Computed values

Within DFT (r2SCAN), tetragonal TaRu5Si4 (space group P4/mmm) (pressurized to 8 GPa) (remark: without LO-TO splitting) is found to have an ω_max(Γ) of 478 1/cm.

orthorhombic YGeNO2 (space group Imma) was studied in hybrid DFT (HSE06), where its ΔHf equals -1.85 eV per atom.

Within DD-RSH-CAM, cubic LiHfPtAl (space group F-43m) is found to have a computed VBM–CBM gap of 1.53 eV.

Within hybrid DFT (HSE06), Ru3Zn2Si (space group Cmmm) (on the lattice of Ru3Al2Si) (remark: without LO-TO splitting) is found to have an ω_max(Γ) of 400 1/cm.